With r²SCAN, we obtain for MgGeAs2 [I-42d] a shear modulus (Hill average) of 29.46 GPa, a Young's modulus (Hill average) of 75.98 GPa, an elastic constant C11 of 92.61 GPa, an elastic constant C12 of 44.29 GPa, an elastic constant C13 of 48.78 GPa and an elastic constant C33 of 74.71 GPa. With MACE-MPA-0 (machine-learned potential), we obtain for tetragonal intermetallic Cu₂AuIn [#123] a shear modulus (Hill average) of 30.96 GPa, a Young's modulus (Hill average) of 84.94 GPa, an elastic constant C11 of 147.5 GPa, an elastic constant C12 of 86.70 GPa, an elastic constant C13 of 99.74 GPa and an elastic constant C33 of 127.6 GPa. With LDA, we obtain for cubic Ca₂AuP (calcium gold phosphide) [#225] a shear modulus (Hill average) of 38.22 GPa, a Young's modulus (Hill average) of 96.55 GPa, an elastic constant C11 of 140.7 GPa, an elastic constant C12 of 31.53 GPa and an elastic constant C44 of 30.00 GPa. With HSE06, we obtain for Mo6AgNi [Pm-3] a shear modulus (Hill average) of 91.84 GPa, a Young's modulus (Hill average) of 245.6 GPa, an elastic constant C11 of 475.7 GPa, an elastic constant C12 of 138.5 GPa, an elastic constant C44 of 59.67 GPa and a Poisson's ratio (Hill average) of 0.337. With SevenNet-l3i5+D3(BJ) (machine-learned potential), we obtain for WMo2S5Te [P3m1] a shear modulus (Hill average) of 24.78 GPa, a Young's modulus (Hill average) of 65.78 GPa, an elastic constant C11 of 168.5 GPa, an elastic constant C12 of 76.26 GPa, an elastic constant C13 of 24.46 GPa and an elastic constant C33 of 67.23 GPa. With SevenNet-l3i5 (machine-learned potential), we obtain for tetragonal Sr₃Sc₂O₆ (strontium scandium oxide) [#139] a shear modulus (Hill average) of 47.45 GPa, a Young's modulus (Hill average) of 122.8 GPa, an elastic constant C11 of 147.6 GPa, an elastic constant C12 of 96.65 GPa, an elastic constant C13 of 59.44 GPa and an elastic constant C33 of 170.0 GPa. With N12, we obtain for double perovskite LuNaCs₂Br₆ a shear modulus (Hill average) of 8.61 GPa, a Young's modulus (Hill average) of 21.79 GPa, an elastic constant C11 of 31.05 GPa, an elastic constant C12 of 7.70 GPa and an elastic constant C44 of 7.01 GPa. With SevenNet-l3i5 (machine-learned potential), we obtain for orthorhombic intermetallic Eu₂AgMg [#38] (remark: doubtful: it relaxed to a cell whose proportions differ from the given one's by over 8%) a shear modulus (Hill average) of 9.04 GPa, a Young's modulus (Hill average) of 24.44 GPa, a Poisson's ratio (Hill average) of 0.351, a longitudinal speed of sound in a polycrystal of 2.626 km/s, a transverse speed of sound in a polycrystal of 1.257 km/s and an elastic Debye temperature of 133.0 K. With PET-OMat-S (machine-learned potential), we obtain for orthorhombic ordered TaW₀.₅Mo₀.₅P₂ [#38] a shear modulus (Hill average) of 125.3 GPa, a Young's modulus (Hill average) of 312.4 GPa, a Poisson's ratio (Hill average) of 0.247, a longitudinal speed of sound in a polycrystal of 5.976 km/s, a transverse speed of sound in a polycrystal of 3.466 km/s and an elastic Debye temperature of 461.9 K. Calculations on hexagonal W₂Nb₃C₅ (tungsten niobium carbide) [#187] with MACE-MPA-0 (machine-learned potential) yield a shear modulus (Hill average) of 136.2 GPa, a Young's modulus (Hill average) of 363.0 GPa, an elastic constant C11 of 544.2 GPa, an elastic constant C12 of 239.7 GPa, an elastic constant C13 of 254.4 GPa and an elastic constant C33 of 692.3 GPa. Calculations on PSeCl [P3m1] with PET-OMat-S+D3(BJ) (machine-learned potential) yield a shear modulus (Hill average) of 15.92 GPa, a Young's modulus (Hill average) of 39.99 GPa, an elastic constant C11 of 81.67 GPa, an elastic constant C12 of 27.16 GPa, an elastic constant C13 of 8.54 GPa and an elastic constant C33 of 30.19 GPa. With MACE-MPA-0 (machine-learned potential), we obtain for hexagonal ordered V₂In₀.₅Ga₀.₅C [#187] a shear modulus (Hill average) of 86.08 GPa, a Young's modulus (Hill average) of 221.1 GPa, an elastic constant C11 of 306.4 GPa, an elastic constant C12 of 114.8 GPa, an elastic constant C13 of 110.1 GPa and an elastic constant C33 of 258.9 GPa. Calculations on rhombohedral intermetallic SrNiAuAg [#160] with MACE-MPA-0 (machine-learned potential) yield a shear modulus (Hill average) of 20.60 GPa, a Young's modulus (Hill average) of 54.04 GPa, an elastic constant C11 of 97.10 GPa, an elastic constant C12 of 42.21 GPa, an elastic constant C13 of 22.25 GPa and an elastic constant C33 of 72.34 GPa. Calculations on hexagonal intermetallic Ta₄V₃ [#191] with HSE06 yield a shear modulus (Hill average) of 59.81 GPa, a Young's modulus (Hill average) of 164.1 GPa, an elastic constant C11 of 271.6 GPa, an elastic constant C12 of 187.1 GPa, an elastic constant C13 of 164.9 GPa and an elastic constant C33 of 342.4 GPa. Calculations on monoclinic ordered Hg₀.₂₅Zn₀.₇₅Se₀.₂₅Te₀.₅S₀.₂₅ [#6] with PET-OMat-S (machine-learned potential) yield a shear modulus (Hill average) of 22.07 GPa, a Young's modulus (Hill average) of 57.11 GPa, a highest zone-centre vibration of the computed cell of 269.2 cm⁻¹, an energy of mixing from HgZn3SeTe3 and HgZn3SeS3 in the Pmm2 structure of 15.75 meV/atom, a Poisson's ratio (Hill average) of 0.294 and a longitudinal speed of sound in a polycrystal of 3.593 km/s. With PET-OMAD-S (machine-learned potential), we obtain for SnSi7 [Cmm2] a shear modulus (Hill average) of 33.49 GPa, a Young's modulus (Hill average) of 87.23 GPa, a Poisson's ratio (Hill average) of 0.302, a Vickers hardness (empirical estimate) of 5.058 GPa, a longitudinal speed of sound in a polycrystal of 6.411 km/s and a transverse speed of sound in a polycrystal of 3.414 km/s.